Simulation summary

near-interface B_Si with added H in a-SiO2/a-InGaZnO4 (model 2), a-SiO2 side of interface 1, d = 3.0 Å | DFT (r2SCAN) (remark: one site in one model; includes a wider rearrangement of the stack; not checked against measurements) | Eb (positive if bound) vs. interstitial H 5.0 Å into amorphous SiO2, EF at mid-gap of amorphous InGaZnO4: 1.76 eV | E_bind (> 0 if bound) relative to interstitial H 5.0 Å into amorphous SiO2, EF at CBM (a-InGaZnO4): 1.76 eV